Simulation summary

With WC, we obtain for SrNa2S2 (space group I4/mmm, No. 139) (on the lattice of SrAg2S2) a calculated minimum direct band gap of 2.429 eV.

Calculations on Hf3TiO8 (space group P-4m2, No. 115) (on the lattice of Hf3ZrO8) with DFT (PBEsol) yield a calculated minimum direct band gap of 2.274 eV.

With hybrid DFT (HSE06), we obtain for TlKS (space group Pnma, No. 62) a calculated minimum direct band gap of 2.029 eV and a harmonic average of the effective mass of holes over crystal directions of 1.851 mₑ.

Calculations on CoAsO4 (space group Pnc2, No. 30) with GW (G₀W₀@HSE06) yield a calculated minimum direct band gap of 3.912 eV.

With hybrid DFT (HSE06), we obtain for La3POS2 (space group C2/m, No. 12) a calculated minimum direct band gap of 1.641 eV.

With BLYP, we obtain for LaHfSbO6 (space group P312) a calculated minimum direct band gap of 2.684 eV.

With HSE06+D3, we obtain for C3H5NTe2 (space group P-1, No. 2) (at 4 GPa) a calculated minimum direct band gap of 2.026 eV.

With HSE03, we obtain for HfSeTe (space group P2_1/m, No. 11) a calculated minimum direct band gap of 0.423 eV.

Calculations on andalusite (Al2SiO5) (at 4 GPa) with hybrid DFT (HSE06) yield a calculated minimum direct band gap of 6.938 eV and a median optical excitation energy of 15.50 eV. Experiment gives Al2SiO5 (andalusite, Pnnm) at ambient pressure a band gap of 9.2 eV (300 K, normal-incidence specular reflectance).

With DFT (LDA), we obtain for CuAl3As2Te2 (space group P-4m2, No. 115) a calculated minimum direct band gap of 0.755 eV.

With DFT (LDA), we obtain for InSiGe2C3N (space group Pm, No. 6) a calculated minimum direct band gap of 2.638 eV.

With DFT (PBEsol), we obtain for CdZn4O5 (space group Immm, No. 71) a calculated minimum direct band gap of 0.297 eV.

With hybrid DFT (HSE06), we obtain for GaAlPAs (space group Pmm2, No. 25) (at 1.5 GPa) a calculated minimum direct band gap of 2.146 eV.

Calculations on C8H6N2S6 (space group P2_1/c, No. 14) (at 1 GPa) with r2SCAN+D3(BJ)-ATM yield a calculated minimum direct band gap of 0.765 eV.

Calculations on Sn2ZrO4 (space group P4_2/mbc, No. 135) with DFT (r2SCAN) yield a calculated minimum direct band gap of 2.244 eV.

With TM, we obtain for Cd3Be2Se4Te (space group Imm2, No. 44) a calculated minimum direct band gap of 0.851 eV.

Calculations on SrSc2HfO6 (space group P4/mmm, No. 123) with evGW0@r2SCAN yield a calculated minimum direct band gap of 2.941 eV.

With DD-r2SCANH, we obtain for C4H11NO2 (space group P2_1/c, No. 14) (at 4.5 GPa) a calculated minimum direct band gap of 9.080 eV.

Calculations on BiAlPAs (space group Cm, No. 8) with evGW0@r2SCAN yield a calculated minimum direct band gap of 1.165 eV.

With vdW-DF3-opt1, we obtain for C34H54Te2 (space group P-1, No. 2) a calculated minimum direct band gap of 2.143 eV.

With QSGW, we obtain for Pb2Mg2SSe3 (space group P3m1, No. 156) a calculated minimum direct band gap of 2.810 eV.

Calculations on C5H6N2O5 (space group P-1, No. 2) with HSE06+D3 yield a calculated minimum direct band gap of 3.837 eV.

Calculations on C14H14N4O6 (space group P-1) (at 1.5 GPa) with DFT (LDA) yield a calculated minimum direct band gap of 1.948 eV.

Calculations on palmierite-type Ba3Nb2O8 with optB88-vdW yield a calculated minimum direct band gap of 4.810 eV.

Calculations on LuGaH4F2 (space group I4/mmm, No. 139) with hybrid DFT (HSE06) yield a calculated minimum direct band gap of 4.474 eV.

Calculations on calcite-type FeBO3 (space group R-3c, No. 167) with hybrid DFT (HSE06) yield a calculated minimum direct band gap of 3.548 eV and a largest atomic spin magnetic moment of 4.248 Bohr magnetons. Experiment gives FeBO3 (R-3c) an ordered moment of 4.7 μB (for Fe, 77 K).

With HSE06+D3, we obtain for C8H8N18O8 (space group P-1, No. 2) (-1% biaxial strain in the (001) plane) a calculated minimum direct band gap of 2.977 eV, a harmonic average of the effective mass of holes over crystal directions of 5.188 mₑ, an E_strained − E_unstrained of 0.486 meV/atom and a mean in-plane stress σ∥ (positive = tensile) of -0.412 GPa.

Calculations on C6H4F4Br2P2 (space group P-1, No. 2) (at 1.5 GPa) with RS-DDH yield a calculated minimum direct band gap of 4.928 eV.

With hybrid DFT (HSE06), we obtain for MgZn4S3Se2 (space group Imm2) a calculated minimum direct band gap of 2.961 eV, a GH of 28.59 GPa, a modulus of elasticity (Hill average) of 74.98 GPa, a Poisson's ratio (Hill) of 0.311, a longitudinal sound velocity vl (polycrystalline) of 5.032 km s⁻¹ and a transverse elastic wave velocity in the polycrystal of 2.634 km s⁻¹.

With DFT (PBEsol), we obtain for Sn6H12N3OP (space group R3m, No. 160) a calculated minimum direct band gap of 2.179 eV.

With hybrid DFT (HSE06), we obtain for Na2ZrSeO6 (space group R-3) (+1% biaxial strain in the (0001) plane) a calculated minimum direct band gap of 3.750 eV, an E_strained − E_unstrained of 1.932 meV/atom and a mean in-plane stress σ∥ (positive = tensile) of 3.111 GPa.

With HSE06+D3, we obtain for MnO3Cl (space group Cmc2_1, No. 36) (at 4 GPa) a calculated minimum direct band gap of 2.898 eV.